First-principles data

- La2AgPO2 [C2/m]: DFT-r2SCAN calculated band gap 0.88 eV